We ran r2SCAN+rVV10 on rescaled r2SCAN geometries on a fluorine interstitial (F_i) in dititanium nitride (Ti2N) (space group P4_2/mnm) (HF and H2 partial pressures of 1 bar each, compound formation neglected) (remark: not checked against measurements) and found that its log10 of the solubility in F atoms per host atom (400 °C) is -2.9 and its log10 of the solubility in F atoms per host atom (800 °C) is -3.4.